Calculated properties

formula  system  functional  remark  σ_peak (O K-edge absorption, 1st of 2 peaks) [Mb]  O K-edge XANES peak height (absolute cross section, 2nd of 2 peaks) [Mb]
amorphous indium gallium oxide with an atomic In:Ga ratio of 2:1  O atom (of a hydroxyl; neighbours In at 2.13 Å (which has 6 O), In at 2.16 Å (6 O); H at 0.985 Å; 0.98 Å from the defect) at interstitial H (charge +1; as a hydroxyl; nearest metals In at 2.5 Å, In at 2.6 Å, In at 2.7 Å, In at 2.7 Å and Ga at 3.2 Å), spectral broadening 1 eV, measured ZnO peak used as the energy calibration standard  r2SCAN with half a core hole  not checked against measurements; a learned potential made the glass  0.70  1.25